Calculated properties

Calculations on a Ti atom (bonded to 4 N) of intact adsorbed Ti(NMe2)4 on bare W(110) (coverage 0.88 per nm²) with r²SCAN ΔSCF on r²SCAN+rVV10 geometries (remark: its lab check passed, but had no case like this; its calibration, in a metal, may not carry over; at best metastable, as a reacted form is lower; less sure for a transition metal in a compound) yield a core-level Ti 2p3/2 binding energy (from the Fermi level, calibrated to one measured line) of 454.77 eV.
Calculations on the V_C–F complex in hexagonal MoC (molybdenum monocarbide) (space group P-6m2) (F coordinated by 6 Mo and 8 C) with r2SCAN meta-GGA (remark: not checked against measurements) yield a binding energy of interstitial F to the vacancy (positive if they attract, without zero-point energy) of 4.81 eV and a binding energy of interstitial F to the vacancy (positive if they attract, with zero-point energy) of 4.86 eV.
With r²SCAN+rVV10 on rescaled rev-vdW-DF2 geometries, we obtain for Ta in place of one Si atom 2.1 Å below the Sc-terminated ScSi(010) surface (axes c < a < b, Ta relaxes off the site) (remark: the same calculation in rev-vdW-DF2 missed its lab check on pure metals; a host atom moved far off its site) a substitution energy (Ta taken from solid Ta, Si returned to solid Si) of 3.46 eV.
With ωB97M-V//r²SCAN+rVV10, we obtain for the reaction O-InMe2* + O → O-InOMe* + Me (ligand's substitution by a radical; following O-H* + InMe3 → O-InMe2* + CH4; the grafted In is bonded to one O and one OH of the surface) on hydroxylated bixbyite In2O3(111) with 3.4 bridging OH/nm² (in-plane supercell area 1.78 nm²) (remark: not checked against measurements) a reaction energy (from the separated reactants to the separated products) of -0.30 eV, a reaction energy (from the separated reactants to the adsorbed products, before desorption) of -0.59 eV and a desorption energy of the gaseous product of 0.29 eV.
Calculations on an interstitial F atom (F_i) in tetragonal Nb4N3 (space group I4/mmm) (most stable configuration, F on the site of a displaced N atom, 6 Nb and 6 N neighboring F, host N left off lattice positions, relative to F2 gas) with r2SCAN meta-GGA (remark: not checked against measurements; the lowest interstitial has a host atom off its site, which may take a high barrier to reach) yield a solution energy (without zero-point energy) of -1.15 eV and a solution energy (with zero-point energy) of -1.14 eV.
With HSE06 hybrid DFT, we obtain for Sn on Si's site next to interstitial Cr in diamond cubic Si (space group Fd-3m) (charge +1, spin 5/2, about C2v symmetry, nucleus: Si with 4 Si at 2.32 to 2.36 Å, 4.83 Å from the atom with the most spin, mean of 2 alike) a net spin on the atom (in its Voronoi cell) of 0.011 electrons, a net s spin on the atom (in its PAW sphere) of 0.002 electrons and a net d spin on the atom (in its PAW sphere) of 0.002 electrons.
With ωB97M-V//ωB97X-D3(BJ), we obtain for the protolytic elimination of HF from Ta(CH3O)3F2 + CH3OH to form Ta(CH3O)4F in the gas phase a Eckart tunneling factor at the highest transition state (100 °C) of 1, a Eckart tunneling factor at the highest transition state (200 °C) of 1, a Eckart tunneling factor at the highest transition state (300 °C) of 1 and a Eckart tunneling factor at the highest transition state (400 °C) of 1.
With HSE06 hybrid DFT, we obtain for N on O's site next to N on O's site in monoclinic HfO2 (space group P21/c) (on the O site with 4 Hf neighbours at a mean 2.20 Å and the O site with 4 Hf neighbours at a mean 2.20 Å, net spin 1 μB at charge -1 and 0 μB at charge -2, in a metastable form at charge -2) (remark: one charge is never the lowest (negative U); the pair isn't bound at some charges; such barriers missed their lab check, and real ones can be far lower) a classical capture barrier from the configuration-coordinate curves (electron capture at charge -1) of 1.24 eV and a Marcus capture barrier (electron capture at charge -1) of 1.60 eV.
Calculations on Ni incorporated on the Al sublattice (NiAl) in wurtzite aluminum nitride (charge -2, spin 1/2, about Cs symmetry, nucleus: N with 3 Al at 1.82 Å and 1 Ni at 2.06 Å, 2.06 Å from the atom with the most spin) with DD-PBE0 on HSE06 geometries yield an isotropic ¹⁴N hyperfine coupling a of 4.90 MHz, an axial ¹⁴N hyperfine coupling b (A∥ = a + 2b) of 1.15 MHz, a quadrupole coupling eQVzz/h of ¹⁴N of 0.40 MHz and a net spin on the atom (in its Voronoi cell) of 0.009 electrons.
Calculations on tetragonal (P42/nmc) Hf0.5Zr0.5O2 with La on 12.5% of the cation sites and Mo on 6.25% of the cation sites (stress-free, one quasi-random Hf13Zr13La4Mo2O64 cell) with r²SCAN+rVV10 (remark: this method missed its lab check; the tetragonal cell is distorted, and is tetragonal only on average) yield a mean static permittivity (at fixed strain) of 37.7, a lowest principal static permittivity (at fixed strain) of 22.7, a middle principal static permittivity (at fixed strain) of 38.2 and a highest principal static permittivity (at fixed strain) of 52.0.
Calculations on the P21/c monoclinic phase of HfO2 with In dopants at 6.25% of cation sites and charge-neutralizing O vacancies at 1.56% of sites (in-plane lattice fixed to the polar phase's (001) plane at -2% biaxial strain, most stable orientation of this phase, one Hf30In2O63 special quasirandom structure) with r²SCAN+rVV10 (remark: not checked against measurements) yield an energy relative to the polar Pca21 film of -35.0 meV per formula unit.
Calculations on O on N's site with added H near the interface of Al2O3 on GaN(0001) (4.1 Å deep in GaN, interface 1, Ga-face (0001) GaN/Al2O3) with HISS (remark: one site in one model; not checked against measurements) yield a binding energy (positive if bound) relative to a free H atom (charge +1 before and after) of -0.54 eV.
Calculations on fluorinated rutile GeO2(110), with 5.6 terminal F and 5.6 bridging F per nm², after replacing 5.6 O per nm² by 2 F each (1.07 nm² cell) with r²SCAN+rVV10 (remark: a rebuilt layer, which a real surface needn't reach; sensitive to the slab's thickness) yield a number of broken back bonds in the cell of 7.
With optB88-vdW//rev-vdW-DF2, we obtain for the reaction Al(acac)I* → AlI* + acac* on Al-terminated Ni2Al3(10-11) (acac: acetylacetonate) (remark: this method puts whole depositions too far uphill) a reaction energy (each species adsorbed separately) of 0.26 eV.
With r²SCAN ΔSCF, we obtain for an O atom (neighbours Ga at 1.94 Å (which has 4 O), Zn at 2.00 Å (4 O), Zn at 2.02 Å (3 O), Zn at 2.04 Å (4 O); 2.5 Å from the defect) at an O vacancy (charge 0; the missing O was bonded to 2 In and 2 Zn; nearest metals Zn at 1.6 Å, In at 1.9 Å, In at 2.4 Å, Zn at 2.6 Å and Ga at 3.3 Å) in a-InGaZnO (In:Ga:Zn = 1:1:2) (remark: not checked against measurements; a learned potential made the glass) a core-level O 1s binding-energy shift (relative to its element's mean in the defect-free film) of 0.74 eV.
Calculations on interstitial H atom in the vicinity of the a-Y2O3/a-SiO2 interface (amorphous SiO2 layer, 2.0 Å away from interface 1, bonded to 1 oxygen when the charge is +1 and to 1 silicon when it is -1, Fermi level at the top of the valence band of amorphous Y2O3, with respect to H2 molecules) with r2SCAN meta-GGA (remark: one site in one model; includes a wider rearrangement of the stack; the H stays a proton, with its electrons on the stack's own atoms; not checked against measurements) yield a formation energy (charge 0) of 1.83 eV.